Calculated properties

reaction Ru(acac)3* → Ru(CH3C(O)CHC(CH2)O)(acac)2* + H* on Ru(0001) precovered with 1.3 acac per nm², 1.59 nm² cell, acac: acetylacetonate by harmonic transition-state theory on RPBE//rev-vdW-DF2 (remark: any barrier to entering the layer is left out; may be too fast, as any rise to the separated fragments isn't counted) => log10 of the reactive sticking coefficient at 300 °C, neglecting site blocking by the layer -31.3
dissociation of adsorbed CO into C and O adatoms on Mo(110) at an initial O coverage of 10.7 nm⁻², surface cell area 1.12 nm² by harmonic transition-state theory on RPBE//rev-vdW-DF2 (remark: the layer has a lower arrangement that the search missed; the layer rearranges into a higher form than its reference, and a lower one may exist; any barrier to entering the layer is left out) => log10 of the reactive sticking coefficient at 300 °C, neglecting site blocking by the layer -7.7
decomposition of surface-bound C2H4 to surface-bound CH2CH and H on Rh(111) with 6.0 coadsorbed CH3C per nm², surface cell area 1.01 nm² by harmonic transition-state theory on r²SCAN+rVV10//rev-vdW-DF2 (remark: the same calculation in rev-vdW-DF2 missed its lab check on clean surfaces' barriers; any barrier to entering the layer is left out; the slab's lower magnetic state isn't used) => log10 of the reactive sticking coefficient at 300 °C, neglecting site blocking by the layer 0.0